Simulation summary

[hybrid DFT (HSE06)] low quartz (silica), arsenic-boron pair (As_Si–B_Si), charge +1, spin 1/2, about C1 symmetry, nucleus: As with 4 O at 1.66 to 1.68 Å, part of the defect, 3.92 Å from the atom with the most spin (remark: HSE06, which gave the structure, may spread the hole too far; the isotropic part lacks core polarization; in a test radical the isotropic part was over 25% off the all-electron value): ⁷⁵As isotropic hfcc = -7.99 MHz, b(⁷⁵As) (anisotropic hf term, A∥ = a + 2b) = -0.07 MHz
[HSE06 (partly with r2SCAN force constants) + T-matrix and Boltzmann transport] diamond cubic silicon (space group Fd-3m), magnesium interstitial (Mg_i), charge +2, no free-carrier scattering (remark: the same calculation in r2SCAN missed its lab check on dopants that give free carriers): lattice heat conductivity for 1 × 10¹⁷ defects per cubic centimetre at 300 K = 174 W/m-K, κL at 300 K with 1 × 10¹⁸ defects/cm³ = 173 W/m-K, phonon thermal conductivity at 300 K and a defect density of 1 × 10¹⁹ cm⁻³ = 164 W/m-K, lattice contribution to the thermal conductivity at 300 K with 1 × 10²⁰ defects per cm³ = 122 W/m-K, κL at 300 K with 1 × 10²¹ defects/cm³ = 61.9 W/m-K
[r2SCAN+rVV10] clean InP(110) surface, reaction Al (adatom) + In (top layer) → Al (top layer) + In (adatom) (an adatom's exchange into the top layer), 1.47 nm² cell (remark: not checked against measurements): reaction energy = -0.93 eV, reaction energy for forming the product at the most favorable site found = -1.03 eV
[DFT (r2SCAN)] PbTe (lead telluride) (space group Fm-3m), (111) coherent twin boundary with a cation twin plane (remark: not checked against measurements): planar fault energy = 211 mJ/m²